First-principles data

formula & symmetry & case & method & result \\
\hline
Na3SrMnO5 & P1 & - & r2SCAN meta-GGA & formation energy -1.98 eV per atom \\
PdMnRb$_{2}$F$_{6}$ & Fm-3m & transition: Curie & r²SCAN linear response & mean-field Curie temperature by linear response 678 K; Curie-Weiss temperature by linear response -421 K; magnon bandwidth by linear response 215 meV; spin-wave stiffness by linear response 756 meV Å² \\
Pd$_{6}$La$_{2}$Ge & Fm-3m & - & r2SCAN meta-GGA & density 9.45 g/cm³; energy above competing phases 25 meV/atom; cohesive energy 4.86 eV/atom; states at Fermi level 0.23 per eV per atom \\
PdNa$_{2}$H$_{4}$ & I4/mmm & - & HSE06 hybrid DFT & calculated band gap 3.48 eV \\